{"compound": "bare wz-ZnO(10-10) surface", "system": "reaction MeOH → OMe* + H* (dissociative adsorption), A = 1.34 nm² per surface cell", "method": "r²SCAN+rVV10", "remark": "not checked against measurements", "adsorption energy before reaction, E(adsorbed) − E(separated) [eV]": -1.43, "reaction energy from separated reactants to product [eV]": -1.03, "reaction energy at the most stable site found, from separated reactants to product [eV]": -1.31}
{"compound": "the reaction Al(N(CH3)2)2* → Al(N(CH3)2)* + N(CH3)2* on Al-terminated θ-CuAl2(001) precovered with 13.7 O per nm²", "system": "1.46 nm² cell", "method": "harmonic transition-state theory on rev-vdW-DF2", "remark": "this method missed its lab check on clean surfaces' barriers; the surface itself rearranges; the layer rearranges into a lower form than its reference; the layer has a lower arrangement that the search missed; the saddle has no imaginary mode on a rigid slab; counts from the reactant's rearranged layer; may include a further rebuilding of the surface", "lg(k_fwd/s⁻¹) at 200 °C": 11.5, "lg(k_fwd/s⁻¹) at 300 °C": 11.8, "lg(k_fwd/s⁻¹) at 400 °C": 12.0}
{"compound": "Hf(NH)Br(ads) → HfBr(ads) + NH(ads) on mixed-terminated (Hf/N) HfN(100)", "method": "rev-vdW-DF2", "remark": "this method missed its lab check", "forward activation barrier from the adsorbed reactant [eV]": 2.75}
{"compound": "Zn,W-codoped polar orthorhombic Hf0.5Zr0.5O2 (Pca2₁) with 6.25% Zn and 6.25% W on the cation sites", "system": "zero stress, single Hf14Zr14Zn2W2O64 SQS, homogeneous polarization switching via Pbcm, O ions crossing the cation planes", "method": "DFT-LDA", "remark": "not checked against measurements", "ferroelectric switching barrier [meV per formula unit]": 130.5, "energy of the switched state relative to the initial state, with the dopant sites unchanged [meV per formula unit]": 2.1, "ferroelectric polarization Ps along c, half of the total reversal 2P_s [μC/cm2]": 68.5}
{"compound": "the gas-phase silylation RuCl4 + SiH2Cl2 → Ru(SiHCl2)Cl3 + HCl", "method": "ωB97X-D3(BJ)", "remark": "a ground state's spin is unsure", "entropy of activation at 298 K and 1 bar (singlet pathway, from separated reactants) [J/(mol K)]": -167.4, "ΔZPE‡ (singlet, relative to separated reactants) [kJ mol⁻¹]": -1.6}
{"compound": "gas-phase ion-pair formation e⁻ + Si(NMe2)3(OEt) → Si(NMe2)2(OEt)⁻ + NMe2⁺ (rearranged) + e⁻", "method": "B2GP-PLYP-D3(BJ)//ωB97X-D3(BJ)", "remark": "not checked against measurements", "reaction threshold energy from thermochemistry at 0 K [eV]": 8.95}
{"compound": "Si", "system": "Cr–In complex (Cr_{i}–In_{Si}), charge 0, spin 5/2, about C3v symmetry, nucleus: Si with 4 Si at 2.35 to 2.36 Å, 4.52 Å from the atom with the most spin, mean of 3 alike", "method": "DD-PBE0 on HSE06 geometries", "spin density integrated over the atom's Voronoi cell [electrons]": 0.011}
{"compound": "a-In-Ga-O (cation ratio In:Ga = 2:1)", "system": "In atom (bonded to 5 O; 3.21 Å from the defect) at interstitial H (charge -1; as a hydroxyl; nearest metals Ga at 2.4 Å, In at 2.7 Å, In at 2.8 Å, Ga at 2.8 Å and In at 3.0 Å)", "method": "HSE06 on r²SCAN geometries", "remark": "such values missed their lab check, which had only other elements; a learned potential made the glass; it may ionize in a larger cell; metals trap two of the electrons, and in HSE06 such forms are almost never as stable as charge +1; the sign means little, as η is near 1", "C_Q(¹¹⁵In) [MHz]": -120}
{"compound": "decomposition of adsorbed SiI2CH3 to adsorbed SiICH3 and adsorbed I on silicon-terminated HfSi(210) (indexed with b < c < a)", "method": "rev-vdW-DF2", "remark": "not checked against measurements", "ΔrE for separately adsorbed species [eV]": -0.12}
{"compound": "non-crystalline In–Ga–Zn oxide with [In]:[Ga]:[Zn] = 1:4:1", "system": "O atom (bonded to 1 In, 2 Ga and 1 Zn; 3.52 Å from the defect) at interstitial H (charge +1; as a hydroxyl; nearest metals Ga at 2.4 Å, Ga at 2.4 Å, Ga at 2.8 Å, Zn at 3.0 Å and Ga at 3.1 Å)", "method": "LAK on r²SCAN geometries", "remark": "such values missed their lab check; a learned potential made the glass; the sign means little, as η is near 1", "nuclear quadrupole coupling constant C_Q of ¹⁷O [MHz]": 3.83}
{"compound": "the reaction cyclo[C(CH2CH3)CH2CH2CH2CH]* → cyclo[C(CH2CH3)CH2CH2CHCH]* + H* on Al-terminated Ni2Al3(10-11)", "method": "optB88-vdW//rev-vdW-DF2", "remark": "the same calculation in rev-vdW-DF2 missed its lab check", "forward activation barrier from the adsorbed reactant [eV]": 0.97, "saddle-point energy with respect to the gaseous reactant [eV]": -0.70}
{"compound": "zinc-blende CdTe", "space_group": "F-43m", "system": "Ni on Cd's site, net spin 2 μB at charge 0 and 1 μB at charge -1", "method": "HSE06 hybrid DFT", "remark": "such values missed their lab check", "emission FWHM at 0 K for electron capture in charge state 0 [eV]": 0.10, "emission FWHM at 0 K for hole capture in charge state -1 [eV]": 0.11}
{"compound": "NH2-terminated α-cristobalite SiO2(101) at 4.9 NH2 nm⁻²", "system": "etch step (*O)SiF3 + HF(g) + H2O(g) → *OH + H2O(g) + SiF4(g) (HF breaking the last Si-O back bond, with H2O as the proton's relay; once the site has reacted with 2 HF), simulation cell of 1.63 nm²", "method": "rev-vdW-DF2//r²SCAN+rVV10", "remark": "not checked against measurements; a better way to the gas may need less; the surface is metastable, as it has a lower form", "energy required to desorb both gaseous products [eV]": 0.80}
{"compound": "Sn substituting for Ti at the (113) twin boundary in C54 TiSi2", "system": "one solute atom per 0.72 nm², with a the shortest axis and c the longest", "method": "RPBE", "remark": "not checked against measurements; the solute relaxes over 1 Å off that site", "minimum segregation energy over all sites, relative to a substitutional site in bulk TiSi2 (negative if bound) [eV]": -1.88}
{"compound": "S2W", "system": "S PKA, 2H stacking, CN = 3 (W), 150-atom cell, 0 K, cell parameters from r2SCAN+rVV10, launched in the [-0.18 -0.82 1 0.12] direction, 50° off the nearest bond, miss distance 0.8 Å from the W atom 3.9 Å in front", "method": "r²SCAN molecular dynamics", "remark": "not checked against measurements; from the kinematics of one head-on collision with a free atom", "threshold Xe ion energy for any lasting displacement damage [eV]": 18.1, "threshold electron energy for any lasting knock-on damage [keV]": 146}
{"compound": "rutile (O2Ti)", "system": "H–Ga complex (H_{i}–Ga_{Ti}), charge -1, spin 1/2, about C1 symmetry, nucleus: Ga with 6 O at 1.94 to 2.03 Å, part of the defect, 3.5 Å from the atom with the most spin", "method": "HSE06 hybrid DFT", "remark": "the isotropic part lacks core polarization", "smallest-magnitude principal value of the ⁶⁹Ga hyperfine tensor [MHz]": 1.52, "intermediate-magnitude principal value of the ⁶⁹Ga hyperfine tensor [MHz]": 1.65, "largest-magnitude principal value of the ⁶⁹Ga hyperfine tensor [MHz]": 2.48}
{"compound": "amorphous SrTiO3", "system": "reaction Ti-O + HF → Ti-F + H-O of one molecule with one Ti-O bond, at one 1.78 Å bond picked as typical, with the attacked Ti bonded to 4 O, and the leaving O to 1 Ti and 3 Sr at angles of 99°, 108° and 133° to the bond", "method": "PBE0-D3(BJ) on r²SCAN+rVV10 geometries", "remark": "the same calculation in r2SCAN+rVV10 missed its lab check on reaction energies; a learned potential made the glass; other bonds change too; the search is unsure in glasses with a metal; the molecule splits at another bond first; the attacked bond doesn't fully break", "reaction energy ΔE referenced to the isolated molecule and the bare glass, negative if favorable [eV]": -1.30}
{"compound": "unmodified TiN (100) surface", "system": "ordered monolayer of the alcohol C10H5F17O (R-OH → RO* + ½ H2, R = 1H,1H,2H,2H-perfluorodecyl), 2.8 × 10¹⁴ molecules/cm², 1 per cell", "method": "rev-vdW-DF2", "remark": "this kind of calculation missed its lab check; such changes were mostly too negative", "change in work function after coating (Δφ) [eV]": 0.79}
{"compound": "CH3CH(CH3)OH(ads) → CH3C(CH3)OH(ads) + H(ads) on Ir(111) with 1.9 nm⁻² of preadsorbed hexafluoroacetylacetonate", "system": "1.61 nm² cell, hfac: hexafluoroacetylacetonate", "method": "rev-vdW-DF2", "remark": "the barrier may be too low, as DFT didn't follow the whole path", "TS C···H distance (bond cleavage) [Å]": 1.80, "absolute value of the transition-state imaginary frequency, frozen slab [cm-1]": 158, "net Bader charge of the adsorbate at the transition state [e]": 0.54, "zero-point energy correction to the forward activation energy [eV]": -0.18}
{"compound": "unmodified ZrN (100) surface", "system": "ordered monolayer of the carboxylic acid C9H18O2 (R-COOH → RCOO* + ½ H2, R = octyl), 3.82 × 10¹⁴ molecules/cm², 2 per cell", "method": "optB88-vdW on rev-vdW-DF2 geometries", "remark": "this kind of calculation missed its lab check; such changes were mostly too negative; noisy by about 0.05 eV", "change in work function after coating (Δφ) [eV]": 0.20}
{"compound": "non-crystalline In–Ga–Zn oxide with [In]:[Ga]:[Zn] = 2:2:1", "system": "mean spectrum of 8 random O atoms, undefected host, quenched structure no. 8, broadening width 1 eV, energies corrected to reproduce the experimental peak in ZnO", "method": "r²SCAN with a full core hole", "remark": "such values missed their lab check; a learned potential made the glass", "onset energy of the oxygen K-edge NEXAFS spectrum at the 0.25 Mb level [eV]": 532.09, "spectral centroid Ec of the oxygen K-edge absorption in the range 528 to 548 eV [eV]": 538.55, "O K-edge XAS peak position (1st of 2 peaks) [eV]": 534.0, "O K-edge photoabsorption peak location (no. 2 of 2) [eV]": 538.2}
{"compound": "a-In-Ga-O (cation ratio In:Ga = 1:5)", "system": "O atom (bonded to 1 In and 2 Ga at 1.82 to 2.14 Å) (the lower in coupling of 2 such), defect-free, melt-quenched sample 6", "method": "LAK on r²SCAN geometries", "remark": "such values missed their lab check; a learned potential made the glass", "nuclear quadrupole coupling constant C_Q of ¹⁷O [MHz]": 4.94}
{"compound": "gas-phase ion-pair formation e⁻ + Y(iPr-fmd)3 → Y(iPr-fmd)2⁺ + iPr-fmd⁻ + e⁻", "system": "iPr-fmd: N,N'-diisopropylformamidinato", "method": "r²SCAN-D4//ωB97X-D3(BJ)", "remark": "not checked against measurements", "reaction threshold energy from thermochemistry at 0 K [eV]": 7.15}
{"compound": "amorphous In2O3", "system": "O atom (bonded to 3 In; 2.35 Å from the defect) at interstitial H (charge +1; as a hydroxyl; nearest metals In at 2.7 Å, In at 2.7 Å, In at 2.7 Å, In at 3.2 Å and In at 3.8 Å)", "method": "r2SCAN meta-GGA", "remark": "not checked against measurements; a learned potential made the glass; the structure isn't a minimum in HSE06; without the cell's charged background, about 0.2 eV higher per unit of positive charge; with the core hole its sign may differ", "initial-state ΔBE(O 1s) vs. the O mean in the defect-free film [eV]": -0.12, "initial-state oxygen 1s core-electron binding energy minus that of the same atom without the defect [eV]": 0.26}